Calculated properties

FeB in Pnma, (001) surface, 7.9 Å film by DFT-PBEsol → electron work function 4.9 eV; vs observed: FeB (Pnma): work function = 3.6 eV
NaLiTaNbO6 in R3 by DFT-PBEsol → static dielectric constant κ 18
Ga6 Se5 Te1, 2D sheet by DFT (LDA) (remark: doubtful) → electron affinity 4.1 eV
Sn2Ge2CSi7 in Cm by DFT-PBE → calculated energy band gap 0.0 eV